Calculated properties

| compound | symmetry | case | functional | remark | result | experimental value |
|---|---|---|---|---|---|---|
| NbWTe4 | P-6m2 | neutral antisite Te on the Nb sublattice, 24 atoms per supercell, pure elements as reference | MACE-MPA-0 (machine-learned potential) | doubtful: it includes the strain energy of another functional's geometry | defect formation energy 2.95 eV | - |
| indium arsenide (InAs) | - | (110)-oriented film, approximately 9 Å thick, with N on the outermost As sites | HSEsol | - | theoretical smallest direct gap 0.180 eV | - |
| WV2MoO10 | P-4 | - | LAK | doubtful | mean atomic volume 13.8 Å^3/atom | - |
| orthorhombic ZnSiN2 | Pna21 | (100) surface, 7.9 Å film | PBE | - | specific surface energy 1.80 J m-2 | - |
| TiVP2S6 | C2 | sheet, 2 layers | LDA | doubtful | net spin moment 0.10 μB/atom | - |
| (100) InGaAs2 surface | Pmn2_1 | thickness t = 4.2 Å | PBE | - | ionization potential 5.05 eV | - |
| (11-20) Na5Cl4Br surface | R-3m | thickness t = 4.0 Å | PBEsol | - | ionization potential 6.31 eV | - |
| Pt3TeSSe4 | - | nanosheet | rev-vdW-DF2 | - | E_form -0.25 eV atom⁻¹ | - |
| tungsten mononitride (WN) | P6_3mc | (10-10) face, thickness t = 9.9 Å | r2SCAN | - | WF 4.87 eV | WN (phase not stated): work function = 5 eV |
| (100) In2SeS surface | Pmn2_1 | thickness t = 4.1 Å | LDA | doubtful: it includes the strain energy of another functional's geometry | specific surface energy 0.36 J m-2 | - |
| CrIBr2 | - | nanosheet | r2SCAN | - | largest on-site spin moment 2.849 μB | - |
| In5As3Sb2 | Imm2 | (100) surface, 9.0 Å film | LDA | doubtful: it includes the strain energy of another functional's geometry | specific surface energy 0.57 J m-2 | - |
| BaCuP | P63/mmc | - | LDA | - | density of states N(E) averaged over approximately EF ± 0.2 eV 0.211 states/eV per atom | - |
| YGa2N3 | P3m1 | Mn substitutional on Ga (site 2 of 2), 1 in every 8 substituted | PBE | - | theoretical E_gap (HOMO-LUMO) 0.000 eV | - |
| Cr3Fe3Ge2 | P-6m2 | neutral Ge vacancy (site 1 of 2), 24-atom cell, from the pure elements | PBE | - | defect formation energy 2.88 eV | - |
| Pb3Si2GeCl18 | R32 | - | PBE+D3(BJ) | - | electron band mass 3.84 m₀ | - |